crystal & system & theory & remark & result \\
\hline
MoO(C$_{2}$H$_{4}$)F$_{3}$* → MoOF$_{3}$* + C$_{2}$H$_{4}$* on Mo(110) & - & rev-vdW-DF2 & this method missed its lab check & energy barrier for the surface reaction from the adsorbed initial state 0.21 eV \\
bare Ru(0001) & reaction Hf(NMe2)4 → Hf(NMe2)3* + NMe2* (Hf(NMe2)4 = tetrakis(dimethylamido)hafnium) at a full inhibitor layer of N,N-dimethylaniline (bound by PhNMe2 → C8H10N* + ½ H2; 1.9 per nm²), 1.57 nm² cell, gas at 10 Pa & transition-state theory on optB88-vdW//r²SCAN+rVV10 & not checked against measurements; from a constrained structure, not a true saddle; the inhibitors move aside, over an unknown barrier; with estimated vibrations & log10 of the first-order rate constant for reaction of the adsorbed species, in s⁻¹, at 250 °C -13.6 \\
a-InGaZnO (In:Ga:Zn = 1:1:2) & O atom (bonded to 4 Zn; 2.91 Å from the defect) at an O vacancy holding two H (charge +2; as one H on metal and a hydroxyl; the missing O was bonded to 2 In and 2 Zn; nearest metals In at 2.0 Å, Zn at 2.5 Å, In at 2.8 Å, Zn at 3.1 Å and Zn at 3.5 Å) & r²SCAN & not checked against measurements; a learned potential made the glass; without the cell's charged background, about 0.2 eV higher per unit of positive charge; with the core hole its sign may differ & initial-state ΔBE(O 1s) vs. the O mean in the defect-free film 0.31 eV; initial-state ΔBE(O 1s) vs. the same atom without the defect 0.21 eV \\
TaI5 adsorbed on Al-terminated Al3Ta(110) & - & r²SCAN+rVV10//rev-vdW-DF2 & the same calculation in rev-vdW-DF2 missed its lab check; some starts fell apart, so it may be short-lived & adsorption energy (negative values indicate binding) -2.89 eV; formation energy referenced to solid Ta and gas-phase HI and H$_{2}$ -6.45 eV \\
amorphous oxide of In and Zn in the atomic ratio 1:3 & Zn atom (neighbours O at 2.00, 2.01 and 2.02 Å; H at 1.67 Å; nearest metal Zn at 2.80 Å; 1.67 Å from the defect) at interstitial H (charge -1; as H on metal; nearest metals Zn at 1.7 Å, Zn at 1.7 Å, Zn at 2.5 Å, Zn at 2.7 Å and Zn at 2.8 Å) & HSE06 on r²SCAN geometries & such values missed their lab check; a learned potential made the glass; usually not the lowest form at this charge & nuclear quadrupole coupling constant C_Q of ⁶⁷Zn -16.8 MHz; quadrupolar asymmetry 0.47 \\
amorphous oxide of In and Zn in the atomic ratio 1:5 & Zn atom (neighbours O at 1.95, 1.98, 1.99 and 2.00 Å; nearest metal Zn at 2.77 Å; 3.06 Å from the defect) at interstitial H (charge 0; as H on metal; nearest metals Zn at 1.7 Å, Zn at 1.7 Å, Zn at 2.5 Å, Zn at 2.9 Å and Zn at 3.0 Å) & HSE06 on r²SCAN geometries & a learned potential made the glass; the structure isn't a minimum in HSE06; this form is never the stable one in HSE06 & atomic s spin population ρ$_{s}$ in the PAW sphere -0.001 electrons; p-projected spin density integrated over the atomic PAW sphere -0.002 electrons; spin-up minus spin-down d occupation in the atom's PAW sphere 0.003 electrons \\
amorphous oxide of Ga and Zn in the atomic ratio 5:1 & Ga atom (with a share of the trapped electrons; neighbours O at 1.95, 1.97, 1.99 and 2.17 Å; nearest metal Ga at 2.48 Å; 2.61 Å from the defect) at interstitial H (charge -1; as a hydroxyl; nearest metals Ga at 2.3 Å, Zn at 2.4 Å, Ga at 2.5 Å, Ga at 2.6 Å and Ga at 2.7 Å) & HSE06 on r²SCAN geometries & such values missed their lab check; a learned potential made the glass; metals trap two of the electrons, and in HSE06 such forms are almost never as stable as charge +1; includes a lasting rearrangement of the glass & ⁷¹Ga quadrupole coupling C_Q (eQV_zz/h) 32.9 MHz; quadrupolar asymmetry 0.79 \\
cyclo[C(CH$_{2}$CH$_{3}$)CH$_{2}$CH$_{2}$CHCH]/RuAl(100) adsorption system (Al-terminated surface) & - & rev-vdW-DF2 & - & total net Bader charge summed over the adsorbate atoms -0.86 e; change in work function due to adsorption of one adsorbate per 1.07 nm² -0.16 eV; highest-frequency harmonic mode of the adsorbate 3069 1/cm \\